First-principles data

formula, system, theory, remark, result
gaseous [ZnCl(NH2)]2, -, PBE0-D3(BJ), -, Zn-Cl distance (centre to ligand) 2.117 Å; Zn-N distance (centre to ligand) 1.998 Å; intrinsic atomic orbital charge on the central Zn 1.38 e; Bader charge on the central Zn 1.14 e; distance between the two central atoms 2.834 Å
gaseous ZnCl(OMe), -, PBE0-D3(BJ), -, Zn-Cl distance (centre to ligand) 2.065 Å; Zn-O distance (centre to ligand) 1.752 Å; intrinsic atomic orbital charge on the central Zn 1.38 e; Bader charge on the central Zn 1.17 e
the product complex of the gas-phase ligand exchange IrCl3 + Zn(C2H5)2 → Ir(C2H5)Cl2 + Zn(C2H5)Cl, triplet, ωB97X-D3(BJ), -, Zn-Cl distance (bond that the reaction forms) 2.27 Å; Zn-Cl Mayer bond order (bond that the reaction forms) 0.65
the reactant complex of the gas-phase ligand exchange HfCl4 + Zn(C2H5)2 → Hf(C2H5)Cl3 + Zn(C2H5)Cl, singlet, ωB97X-D3(BJ), -, Zn-Cl distance (bond that the reaction forms) 2.73 Å; Zn-Cl Mayer bond order (bond that the reaction forms) 0.19
the gas-phase abstraction ZnCl2 + SiCl3 → ZnCl + SiCl4, -, ωB97X-D3(BJ), -, Zn-Cl distance (reacting bond in the first reactant) 2.08 Å; Zn-Cl Mayer bond order (reacting bond in the first reactant) 1.10; Hirshfeld charge on the Zn in the first reactant 0.56 e
product complex (PC) for the ligand exchange ZnCl2(g) + AlH(CH3)2(g) → ZnHCl(g) + Al(CH3)2Cl(g), total electron spin 0, ωB97X-D3(BJ), -, Zn-Cl distance (bond that the reaction breaks) 2.31 Å; Zn-Cl Mayer bond order (bond that the reaction breaks) 0.59; Al-H distance (bond that the reaction breaks) 4.73 Å; Al-H Mayer bond order (bond that the reaction breaks) 0.00; Zn-H distance (bond that the reaction forms) 1.54 Å; Zn-H Mayer bond order (bond that the reaction forms) 0.97
protolytic elimination of C2H6 from Zn(C2H5)2 + HCl to form Zn(C2H5)Cl in the gas phase, -, ωB97X-D3(BJ), -, Zn-Cl distance (new bond in the first product) 2.11 Å; Zn-Cl Mayer bond order (new bond in the first product) 1.02; Hirshfeld charge on the Zn in the first product 0.50 e; H-C distance (new bond in the second product) 1.10 Å; H-C Mayer bond order (new bond in the second product) 0.98
gaseous ZnCl⁻, "singlet, anion of: zinc monochloride", ωB97X-D3(BJ), -, Zn-Cl distance 2.480 Å
product complex (PC) for the ligand exchange MoCl4(g) + Zn(C2H5)2(g) → Mo(C2H5)Cl3(g) + Zn(C2H5)Cl(g), total spin 1, ωB97X-D3(BJ), -, Zn-Cl distance (bond that the reaction forms) 2.31 Å; Zn-Cl Mayer bond order (bond that the reaction forms) 0.54
gaseous ZnCl(NiPr2)⁺, "doublet, cation of: chloro(diisopropylamido)zinc", ωB97X-D3(BJ), -, Zn-Cl distance 2.054 Å; Zn-N distance 1.906 Å; Cl-Zn-N angle 180 degrees
gaseous ZnCl(NH2), name: amidochlorozinc, ωB97X-D3(BJ), -, Zn-Cl distance 2.093 Å; Zn-N distance 1.811 Å; Cl-Zn-N angle 176 degrees
gaseous ZnCl(dmae)⁻, "doublet, anion of: chloro(2-dimethylaminoethoxo)zinc", ωB97X-D3(BJ), -, Zn-Cl distance 2.353 Å; Zn-O distance 1.954 Å; Zn-N distance 2.316 Å; Cl-Zn-N angle 95 degrees; Cl-Zn-O angle 114 degrees; N-Zn-O angle 81 degrees
transition state for the gas-phase abstraction reaction ZnCl2 + SiCl3 → ZnCl + SiCl4, reaction path with spin multiplicity 2, ωB97X-D3(BJ), -, Zn-Cl distance (breaking bond) 2.39 Å; Zn-Cl Mayer bond order (breaking bond) 0.51; Si-Cl distance (forming bond) 2.29 Å; Si-Cl Mayer bond order (forming bond) 0.71
gaseous ZnCl(hfac)⁻, "doublet, anion of: chloro(hexafluoroacetylacetonato)zinc", ωB97X-D3(BJ), -, Zn-Cl distance 2.167 Å; Zn-O distance (center to ligand) 1.899 Å; Cl-Zn-O angle 128 degrees; O-Zn-O angle 103 degrees
transition state of the gas-phase ligand metathesis of SiHCl3 with Zn(C2H5)2 yielding SiHCl2CH2CH3 and Zn(C2H5)Cl, on the singlet potential energy surface, ωB97X-D3(BJ), -, Zn-Cl distance (forming bond) 2.59 Å; Zn-Cl Mayer bond order (forming bond) 0.26
gaseous ZnCl(dmae), dmae: 2-dimethylaminoethoxo, PBE0-D3(BJ), -, Zn-Cl distance (centre to ligand) 2.109 Å; Zn-O distance (centre to ligand) 1.821 Å; Zn-N distance (centre to ligand) 2.155 Å; intrinsic atomic orbital charge on the central Zn 1.40 e; Bader charge on the central Zn 1.17 e
gaseous ZnCl(dmp)⁻, "doublet, anion of: chloro(3-dimethylaminopropyl)zinc", ωB97X-D3(BJ), the ion is at best metastable, Zn-Cl distance 2.365 Å; Zn-C distance (center to ligand) 2.061 Å; Zn-N distance 2.375 Å; C-Zn-Cl angle 111 degrees; C-Zn-N angle 85 degrees; Cl-Zn-N angle 94 degrees
gaseous ZnCl(NCO), -, PBE0-D3(BJ), -, Zn-Cl distance (centre to ligand) 2.057 Å; Zn-N distance (centre to ligand) 1.777 Å; intrinsic atomic orbital charge on the central Zn 1.40 e; Bader charge on the central Zn 1.18 e
gaseous ZnCl(NSi2H6)⁻, "doublet, anion of: chloro(disilylamido)zinc", ωB97X-D3(BJ), -, Zn-Cl distance 2.283 Å; Zn-N distance 1.967 Å; Cl-Zn-N angle 110 degrees
the transition state of the gas-phase ligand exchange ZnCl2 + Si2H6 → ZnHCl + SiH3SiH2Cl, singlet path, ωB97X-D3(BJ), -, Zn-Cl distance (breaking bond) 2.33 Å; Zn-Cl Mayer bond order (breaking bond) 0.53; Si-H distance (breaking bond) 1.76 Å; Si-H Mayer bond order (breaking bond) 0.41; Zn-H distance (forming bond) 1.65 Å; Zn-H Mayer bond order (forming bond) 0.54
the gas-phase insertion ZnCl2 + SiF2 → Zn(SiClF2)Cl, -, ωB97X-D3(BJ), -, "Zn-Cl distance (broken bond, in the product) 3.63 Å; Zn-Cl Mayer bond order (broken bond, in the product) 0.04; Zn-Si distance (new bond in the product) 2.33 Å; Zn-Si Mayer bond order (new bond in the product) 0.91; Si-Cl distance (new bond in the product) 2.04 Å; Si-Cl Mayer bond order (new bond in the product) 1.20"
gas-phase silylation TS for ZnCl2 + SiH4 → Zn(SiH3)Cl + HCl, on the singlet potential energy surface, ωB97X-D3(BJ), -, Zn-Cl distance (breaking bond) 2.39 Å; Zn-Cl Mayer bond order (breaking bond) 0.56; H-Si distance (breaking bond) 1.92 Å; H-Si Mayer bond order (breaking bond) 0.29; Zn-Si distance (forming bond) 2.51 Å; Zn-Si Mayer bond order (forming bond) 0.64
gaseous ZnCl(OPh), name: chloro(phenoxo)zinc, ωB97X-D3(BJ), -, Zn-Cl distance 2.080 Å; Zn-O distance 1.782 Å; Cl-Zn-O angle 176 degrees
gaseous ZnCl(OAc)⁻, "doublet, anion of: (acetato)chlorozinc", ωB97X-D3(BJ), -, Zn-Cl distance 2.282 Å; shortest Zn-O distance (center to ligand) 2.201 Å; longest Zn-O distance (center to ligand) 2.212 Å; Cl-Zn-O angle 108 degrees; O-Zn-O angle 60 degrees